Simulation summary

| Formula | Case | Method | Remark | Pair potential V(r) at r = 1 Å [eV] | Pair potential V(r) at r = 1.1 Å [eV] |
|---|---|---|---|---|---|
| an isolated pair of neutral Lu and Pb atoms | lowest electronic state found, relative to the separate atoms | scalar-relativistic LDA | not checked against measurements | 325.8 | 208.2 |